Simulation summary

At the GGA-PBEsol level, a single Ru adatom at a close-packed step of Ir(100) (remark: functionals disagree on its spin) shows an energy at the lower step edge relative to the terrace of -0.438 eV.

At the r2SCAN+rVV10 level, the reaction Si-CH3 + HCl → Si-Cl + CH4 of one molecule with one Si-CH3 bond in methylated silica glass (SiCOH) with three Si atoms per methyl group (simulation cell Si30C10O55H30) (mean over 3 typical bonds) (remark: this method missed its lab check on reaction energies; the glass is a bond-switching model) shows an E(reacted glass) + E(gas-phase by-product) − E(pristine glass) − E(gas-phase reactant) of -1.00 eV.

At the LAK on r2SCAN geometries level, a Zn atom (bonded to 4 O; to 5 O without the defect; 2.38 Å from the defect) at an O vacancy holding one H (charge -1; as H on metal; the missing O was bonded to 2 In and 1 Zn; nearest metals In at 2.0 Å, In at 2.1 Å, Zn at 2.4 Å, Ga at 2.8 Å and Ga at 2.9 Å) in amorphous InGaZnO4 (remark: such values missed their lab check; a learned potential made the glass; metals trap two of the electrons, and in HSE06 such forms are almost never as stable as charge +1) shows a ⁶⁷Zn C_Q of 36.7 MHz.

According to r²SCAN, an O vacancy occupied by a single H atom in amorphous In-Ga-Zn-O (In:Ga:Zn = 5:1:3) (charge -1, with H bonded to Zn at 1.62 Å, In at 2.09 Å, and 2.58 Å from the nearest O) (remark: a learned potential made the glass; this method's wavenumbers just missed their lab check) has a highest harmonic wavenumber of H of 1579 1/cm and a net Bader charge of H of -0.49 e.

At the rev-vdW-DF2 level, an ordered monolayer of the phosphonic acid C11H26NO3P (R-PO(OH)2 → RPO3H* + H*, R = 11-aminoundecyl, H* on a surface anion) on adsorbate-free Cu2O(111) (3.23 molecules per nm², 1 per cell) (remark: this kind of calculation missed its lab check; such changes were mostly too negative; a non-stoichiometric surface may be more stable; includes a rearrangement of the surface) shows a work function change upon coating (vacuum level shift, no band bending) of -1.65 eV.

According to GGA-PBEsol, Ru substituting for Al at the (101)[010] symmetric tilt grain boundary in θ-CuAl2 (one solute atom per 0.92 nm²) (remark: not checked against measurements; a lower structure of the clean boundary exists) has a lowest segregation energy, referenced to a substitutional site in bulk CuAl2 (negative values favour segregation) of -0.56 eV.

According to detailed balance with unit sticking on r2SCAN+rVV10//rev-vdW-DF2, adsorbed MoOBr on silicon-terminated MoSi2(10-11) (hexagonal polymorph) (remark: the same calculation in rev-vdW-DF2 missed its lab check on binding energies) has a base-10 logarithm of the desorption rate constant in s⁻¹ at 200 °C of -37.7, a base-10 logarithm of the desorption rate constant in s⁻¹ at 300 °C of -27.8 and a base-10 logarithm of the desorption rate constant in s⁻¹ at 400 °C of -20.9.

According to transition-state theory on PBEsol with r2SCAN+rVV10's prefactor, an isolated Cu adatom at the B-type step (triangular microfacet) on Au(111) (remark: the same calculation in r2SCAN+rVV10 missed its lab check on barriers; only a scale, as the barrier is under 3 kT) has a per-path rate constant for adatom hopping on the terrace at 250 °C of 1.5e+11 s⁻¹ and a per-path rate constant for adatom hopping on the terrace at 400 °C of 2.8e+11 s⁻¹.